Compound; Space group; Case; Theory; Remark; Result; experiment
Au1 Cs1 I4 O12; No. 5; point defect Vac_I^0 (site 1 of 2), 36 atoms per supercell, pure elements as reference; HSE06; doubtful: it includes the strain energy of another functional's geometry; formation energy E_f 3.3 eV; -
Fe2 Ga1 Ir4 Pd2 Ti4 Zn3; No. 42; -; PBEsol; -; formation enthalpy -0.6 eV per atom; -
cinnabar-type HgSe; No. 154; -; B3PW91; -; "calculated largest energy gap near the Fermi level 1.525 eV; calculated HOMO-LUMO gap 1.525 eV"; HgSe (F-43m): band gap 0.0 eV (zero-gap material)
Co8 Mo1; No. 139; (110) facet, slab thickness = 15.8 Å; PBEsol+DMFT; -; "maximum PM-phase persistent d-shell moment 0.917 μ_B; largest instantaneous d-shell magnetic moment 1.764 μ_B; effective mass enhancement 2.087"; -
MgTi3O6; -; (11-20) film, about 8 Å thick (on the ordered crystal's own axes), with N for the outermost O; r²SCAN; -; EA 5.0 eV; -
Au2 In1 Sb1; No. 187; point defect Au_In^0, 32 atoms per supercell, pure elements as reference; r²SCAN; doubtful; formation energy E_f 0.7 eV; -
Al2 Cu1 Li1 Se4; No. 121; point defect Cd_Al, substituted fraction x = 1/8; LDA; doubtful: it includes the strain energy of another functional's geometry; ΔE_sub 1.6 eV; -
Au1 Ca4 Pd2; No. 166; (0001) facet, slab thickness = 8.1 Å; HSE06; doubtful: it includes the strain energy of another functional's geometry; γ_surf 0.5 J/m^2; -